First-principles data

formula; space group; case; functional; remark; result
Mg3In intermetallic; P63/mmc; neutral magnesium antisite on the indium site, supercell size: 24 atoms; HSE06; -; density of states within about 0.4 eV of the Fermi energy 0.375 states/eV per atom
La2PdCu3Sn4; C222; Sb substituting for Sn (site 2 of 3), 1 in 12; vdW-DF3-opt1; -; density of states within about 0.4 eV of the Fermi energy 0.436 states/eV per atom
hafnium zinc nitride Hf4ZnN2; P21/m; neutral hafnium vacancy (3-fold site), supercell size: 28 atoms; HSE06; -; density of states within about 0.4 eV of the Fermi energy 0.303 states/eV per atom
Li3Zn5Ag6 intermetallic; Amm2; -; r2SCAN; -; "density of states within about 0.4 eV of the Fermi energy 0.273 states/eV per atom; energy relative to the composition-weighted average of Li4Ag3 and Zn4Ag3 in their I4/mmm forms -48.08 meV per atom"
β-MnO2; P42/mnm; Fe substituting for Mn, 1 in 8; WC; -; "density of states within about 0.4 eV of the Fermi energy 0.321 states/eV per atom; spin polarization near EF 19.07 %; total spin moment ms of the cell 0.699 μ_B; highest spin moment of any atom 2.479 μ_B"
SrNi2Zn3; P6/mmm; Pt substituting for Ni, 1 in 12; r2SCAN; -; density of states within about 0.4 eV of the Fermi energy 0.470 states/eV per atom
MgRh2In intermetallic; Fm-3m; -; PBEsol; -; density of states within about 0.4 eV of the Fermi energy 0.367 states/eV per atom
zirconium iron boride ZrFe3B2; P6/mmm; gallium dopant on a boron site, 1 out of 12; HSE06; -; "density of states within about 0.4 eV of the Fermi energy 0.431 states/eV per atom; spin polarization near EF 7.16 %; total spin moment ms of the cell 41.52 μ_B; highest spin moment of any atom 2.693 μ_B"
Zr3Pd2Zn; P4mm; neutral Pd vacancy (13-fold site), 24-atom cell; r2SCAN+SOC; -; density of states within about 0.4 eV of the Fermi energy 0.764 states/eV per atom
Fe5Co7 intermetallic; P3m1; -; BEEF-vdW; -; "density of states within about 0.4 eV of the Fermi energy 1.185 states/eV per atom; spin polarization near EF -60.55 %; highest spin moment of any atom 2.528 μ_B"
titanium cobalt silicide TiCoSi; P-62m; tantalum dopant on a titanium site, 1 out of 9; r2SCAN+SOC; -; density of states within about 0.4 eV of the Fermi energy 0.638 states/eV per atom
Pt2Al3 intermetallic; P-3m1; -; rev-vdW-DF2; -; density of states within about 0.4 eV of the Fermi energy 0.191 states/eV per atom
barium bismuth oxide Ba3BiO; Pm-3m; germanium dopant on a bismuth site, 1 out of 8; vdW-DF3-opt2; doubtful; density of states within about 0.4 eV of the Fermi energy 0.595 states/eV per atom
Au3Zn13; Amm2; neutral Au-on-Zn antisite (site 4 of 7), 32-atom cell; HSEsol; doubtful; density of states within about 0.4 eV of the Fermi energy 0.227 states/eV per atom
titanium aluminum nitride Ti2AlN; R3m; -; r2SCAN; -; density of states within about 0.4 eV of the Fermi energy 0.429 states/eV per atom
IrCo3Ni4 intermetallic; C2/m; neutral nickel vacancy (next to 5 Co, 1 Ir and 6 Ni), supercell size: 32 atoms; r2SCAN; -; "density of states within about 0.4 eV of the Fermi energy 1.004 states/eV per atom; spin polarization near EF -61.27 %; total spin moment ms of the cell 36.02 μ_B; highest spin moment of any atom 2.058 μ_B"
WSi7GeC7; Cm; pair arrangement: intermediate; PBEsol; -; density of states within about 0.4 eV of the Fermi energy 0.217 states/eV per atom
V10Si6C; P-31m; Ta substituting for V (site 3 of 3), 1 in 20; r2SCAN+SOC; -; density of states within about 0.4 eV of the Fermi energy 0.643 states/eV per atom
CaY3 intermetallic; P-6m2; -; r2SCAN; -; density of states within about 0.4 eV of the Fermi energy 1.608 states/eV per atom
HfFeCo4 intermetallic; F-43m; -; r2SCAN; -; "density of states within about 0.4 eV of the Fermi energy 0.915 states/eV per atom; spin polarization near EF -56.56 %; highest spin moment of any atom 3.089 μ_B"
SnGe2Si4; P1; antimony dopant on a tin site (next to 1 Ge, 1 Si and 2 Sn), 1 out of 4; GFN1-xTB (tight binding); -; density of states within about 0.4 eV of the Fermi energy 0.219 states/eV per atom
NbCo2Al3 intermetallic; P4/mmm; -; LDA; -; density of states within about 0.4 eV of the Fermi energy 0.552 states/eV per atom
Ca3YAl8 intermetallic; P3m1; sodium dopant on a calcium site (next to 12 Al and 4 Ca), 1 out of 9; PBEsol; -; density of states within about 0.4 eV of the Fermi energy 0.512 states/eV per atom
TaSn3S6Se2; -; neutral sulfur vacancy (site 3 of 6) in a sheet, supercell size: 36 atoms; PBEsol; -; density of states within about 0.4 eV of the Fermi energy 0.250 states/eV per atom